Computed values

[PET-OMat-S (machine-learned potential)] Zr4Ni7Ge6 in Im-3m: volume = 14.7 Å³/atom
[DFT (r2SCAN)] Si2CGe in Cmm2, +3% [001] uniaxial strain: lattice constant a = 6.949 Å, lattice constant b = 13.94 Å, lattice constant c = 5.046 Å, density = 3.827 g/cm³, mean distance to the nearest neighbour = 2.072 Å, shortest distance from C to its first shell of neighbours = 1.944 Å
[LDA+SOC] InFe2 in P-3m1: density of states within about 0.2 eV of the Fermi level = 0.609 states/eV per atom, largest spin moment on one atom = 2.315 μB, largest orbital moment on one atom, in size = 0.065 μB
[r2SCAN+SOC] AlIr6Li5 in Immm: volume = 12.1 Å³/atom